DFT results

orthorhombic Sc₄YO in Cmcm / r2SCAN+rVV10 / net magnetic moment: 0.00 μB per atom
Ge5AsTe4 in I4/mmm / r2SCAN+rVV10 / shear modulus: 21 GPa / Young's modulus: 55 GPa
monoclinic In₅S₇ in C2/m / r2SCAN with the coupling to phonons / Sommerfeld coefficient γ in r2SCAN, with any correction for spin-orbit coupling: 3.49 mJ/(mol K²)
orthorhombic Os₂IrTe₆ in Pnma / r2SCAN / calculated band gap: 0.16 eV
tetragonal Ta₂Ti₂Sr₃KO₁₂ in P4̄m2 / r2SCAN / root-mean-square Fermi velocity: 4.05 10⁵ m/s
WFeGe in F-43m, temperature: 900, bands: hse06, carriers: holes, doping: 19 / AMSET without the carriers' screening of phonons (r2SCAN's bands fitted to HSE06's, with spin-orbit coupling) / mobility of holes at 900 K by AMSET: 25 cm²/(V s) / mobility of holes at 900 K by AMSET along the second-best axis: 25 cm²/(V s) / share of polar phonons in the pure crystal's scattering of holes at 900 K: 92 % / rate at which polar phonons scatter holes in the pure crystal at 900 K: 71.8 per ps / mobility with 10¹⁹ holes per cm³ at 900 K by AMSET: 24 cm²/(V s) / conductivity with 10¹⁹ holes per cm³ at 900 K by AMSET: 40 S/cm
half-Heusler PbPdZr / r2SCAN / volume: 22.2 Å³ per atom
rhombohedral V₂ScAgTe₄ in R3m / r2SCAN / volume: 26.2 Å³ per atom
rhombohedral MoIn₆O₁₂ in R3 / r2SCAN / bulk modulus: 151 GPa
rhombohedral Ga₃Co₃O₈ in R3̄m / r2SCAN / formation energy: -1.71 eV per atom
SnP2S6 in R3 / r2SCAN+rVV10 / shear modulus: 17 GPa / Young's modulus: 42 GPa
B2 CaTe(100) surface / r2SCAN+rVV10 / ionization potential: 5.84 eV
orthorhombic Si₂Te in Cmcm / r2SCAN+rVV10 / bulk modulus: 38 GPa
rhombohedral Dy₃O₄F(0001) surface in R3̄m / r2SCAN / surface energy: 0.46 J/m²
hexagonal Pd₃K₂Te₄ in P6₂22 / HSE06 / formation energy: -0.80 eV per atom
LiSi3B2 in Cm / r2SCAN / formation energy: 0.07 eV per atom
trigonal SiP in P3̄m1, carriers: holes / PBEsol, with the gap widened to HSE06's / electronic permittivity with the gap widened to HSE06's: 7.8 / static permittivity with the gap widened to HSE06's: 8.4
monoclinic MgLi₃GeP₃(112̄) surface in Cm / r2SCAN / surface energy: 0.66 J/m²
tetragonal Ni₂LuB₂C in I4/mmm / r2SCAN / density: 8.67 g/cm³ / energy above competing phases: -19 meV/atom / cohesive energy: 6.16 eV/atom / states at Fermi level: 0.54 per eV per atom
tetragonal Sn₄CaTe₅ in P4/nmm / r2SCAN+rVV10 / shear modulus: 30 GPa / Young's modulus: 73 GPa
orthorhombic LiC₆ in Cmmm / r2SCAN / phonon-limited resistivity at 300 K along the best direction in r2SCAN: 3.95 μΩ cm
Ta6InSb in Pm-3, (210) surface / PBEsol / surface energy: 2.33 J/m²
triclinic GaNiO₃ in P1̄ / Boltzmann equation in the hybrid HSE06 / share of the lattice thermal conductivity that is tunnelling between modes at 300 K by the Boltzmann equation in HSE06: 3.00 % / mean width of the phonons, as a share of their frequency, at 300 K by the Boltzmann equation in HSE06: 1.50 %
Pu2C3-type Y₂C₃(110) surface / r2SCAN / surface energy: 1.10 J/m²
vacancy-ordered double perovskite SnCs₂Cl₆, temperature: 300 / Boltzmann equation in PBEsol / mean width of the phonons, as a share of their frequency, at 300 K by the Boltzmann equation in PBEsol: 11.66 %
orthorhombic Mo₄C₁₅O₄N₃Cl₈ in Amm2 / r2SCAN / least plasma energy over polarisations: 0.20 eV / ratio of the second-greatest to the greatest of the three principal plasma energies: 0.30 / share of sunlight that a flat surface absorbs: 60 % / transmittance of daylight through a film 10 nm thick: 87 % / plasmonic quality −ε1/ε2 at 633 nm: 0.00 / reflectance at 633 nm: 37 %
orthorhombic RhSmS₃ in Pnma, start: r²SCAN / GW (G0W0@r2SCAN) (remark: 4f levels left out) / calculated band gap: 1.40 eV
monoclinic AgGeSbSe₃ in Cc / r2SCAN / formation energy: -0.21 eV per atom
cubic V₄Cd₃K₆S₁₆ in I4̄3d, temperature: 300 / r2SCAN / lattice thermal conductivity in its best direction at 300 K by the Boltzmann equation in r2SCAN: 0.48 W/(m K) / mean lattice thermal conductivity with one isotope of each element at 300 K by the Boltzmann equation in r2SCAN: 0.48 W/(m K) / share of the heat-carrying phonons' scattering that is by four-phonon collisions at 300 K by the Boltzmann equation in r2SCAN: 15.7 % / free path beyond which half of the heat is carried at 300 K by the Boltzmann equation in r2SCAN: 18.4 nm / lattice thermal conductivity along a at 300 K by the Boltzmann equation in r2SCAN: 0.48 W/(m K) / lattice thermal conductivity along b at 300 K by the Boltzmann equation in r2SCAN: 0.48 W/(m K)
Na4GaVO4 in R-3m / r2SCAN+U / volume: 13.8 Å³ per atom
orthorhombic GaNaTe₃ in Pnma, temperature: 600, bands: hse06, carriers: electrons, doping: 19 / strained cells' levels (r2SCAN, without spin-orbit coupling) / electrons' deformation potential: 1.7 eV
rhombohedral GaO₂H in R3m / r2SCAN / bulk modulus: 114 GPa